According to HISS, the (110) surface of TaMnCo2 (space group Fm-3m) (6.2 Å film) has a DOS near E_F (about ±0.2 eV) of 0.329 states/eV per atom, a near-E_F spin polarization of 57.53 % and a maximum spin magnetic moment on a single atom of 4.261 μ_B.
According to r2SCAN, a Rb₂CdZn₂O₄(110) slab (space group #12) (slab thickness = 13.1 Å) (remark: doubtful: the reference from which the result counts may be unsound) has a γ_surf of 0.54 J/m^2.
At the r2SCAN level, K2UF6 (space group P-62m) shows a maximum spin magnetic moment on a single atom of 1.944 μ_B.
At the r2SCAN+SOC level, Al_{Pd} in B2 PdIn (1 in every 16 substituted) shows a DOS near E_F (about ±0.4 eV) of 0.310 states/eV per atom.
At the MACE-MPA-0 (machine-learned potential) level, CaAgGe₂ (space group #62) shows a lowest Γ-point phonon frequency excluding acoustic modes (imaginary reported as negative) of 30.46 1/cm.
According to r2SCAN+rVV10, a LaNi₂Zn₅(010) slab (space group #71) (slab thickness = 10.8 Å) has a work function Φ of 3.90 eV.
At the PBEsol level, CoPtNiAl (space group R3m) (remark: without LO-TO splitting) shows a top zone-centre optical mode of 358 1/cm.
At the PET-OMat-S (machine-learned potential) level, the (010) surface of V5Mn6Si (space group Cmmm) (18.0 Å film) shows a γ_surf of 3.01 J/m^2.
According to PBEsol, NiCu3Al6 (space group P3m1) has a DOS near E_F (about ±0.4 eV) of 0.248 states/eV per atom.
According to PBEsol, V_{Cl}× (site 2 of 3) in tantalum tetrachloride (space group #12) (40-atom supercell) (remark: doubtful: the moment doesn't fit the electron count, so bands are partly filled on this k-mesh) has a computed largest spacing between adjacent energy levels near the Fermi level of 0.974 eV and a computed E_LUMO − E_HOMO of 0.000 eV.
At the HSE06 level, ZrPtGe (space group #62) shows a DOS near E_F (about ±0.4 eV) of 0.144 states/eV per atom.
According to LDA, Zr₃Pd₅ (space group #123) has a DOS near E_F (about ±0.4 eV) of 0.620 states/eV per atom.
At the PBEsol level, LaNi₂SbC (space group #63) shows a speed of sound (shear waves, polycrystal) of 2.506 km s⁻¹ and an elastic Debye temperature θ_D of 328.4 K.
At the PBEsol+D3(BJ) level, a neutral Te vacancy in La5Si2Te (space group Fmmm) (32-atom cell) shows a DOS near E_F (about ±0.4 eV) of 1.132 states/eV per atom.
At the r2SCAN+D3(BJ) level, a 2D slab of InSiS₃ (space group #12) (1 monolayer) shows an E_vac − E_CBM of 4.29 eV.
According to HISS, CrI3 (space group R-3) has a magnetic moment per atom of 0.75 Bohr magnetons per atom. As measured, it has a saturation moment per atom of 0.775 μB (BiI3 type).
At the vdW-DF2 level, an IrPt₃Sb₈(0001) slab (space group #148) (slab thickness = 7.5 Å) (remark: doubtful: it includes the strain energy of another functional's geometry) shows a γ_surf of 0.78 J/m^2.
At the SG4 level, Zr substituting for Hf (site 2 of 2) in SrHf3As4 (space group P63/mmc) (1 in 18) (remark: doubtful: it includes the strain energy of another functional's geometry) shows a substitution energy E_sub of -0.27 eV.
According to LDA, the (001) surface of Ti2As (space group I4/mmm) (21.1 Å film) has a DOS near E_F (about ±0.2 eV) of 0.939 states/eV per atom.
At the GAM level, CdHgZn₂Te₄ (space group #6) shows a Voigt–Reuss–Hill shear modulus of 14.49 GPa, a Hill-averaged Young's modulus of 37.47 GPa, a VRH Poisson's ratio of 0.293, a polycrystalline longitudinal sound velocity of 2.967 km s⁻¹, a speed of sound (shear waves, polycrystal) of 1.604 km s⁻¹ and an elastic Debye temperature θ_D of 162.7 K.
At the mBEEF level, Nbᵢ× in Nb₆Mn₃O₁₁ (space group #164) (40-atom host supercell, chemical potentials taken from the elemental phases) (remark: not the ground state; doubtful: it includes the strain energy of another functional's geometry) shows a defect formation enthalpy ΔH_f of 3.11 eV.
According to HSE06, a MgZnS₂(001) slab (space group #62) (slab thickness = 13.7 Å) has a computed bandgap of 3.31 eV.
At the evGW0@r2SCAN level, Cl_{F} in Ag₂H₂OFI (space group #4) (1 in every 4 substituted) shows a computed largest spacing between adjacent energy levels near the Fermi level of 3.111 eV and a computed E_LUMO − E_HOMO of 3.111 eV.
According to PET-OMAD-S (machine-learned potential), ScZrP₂ (space group #123) has a formation enthalpy of -1.53 eV/atom.